| compound | system | theory | remark | energy of mixing from In5GaSe6 and In5GaTe6 as such sheets [meV/atom] |
|---|---|---|---|---|
| GaIn5Te2Se4 | two-dimensional crystal | DFT (PBE) | doubtful: it includes the strain energy of another functional's geometry | 9.421 |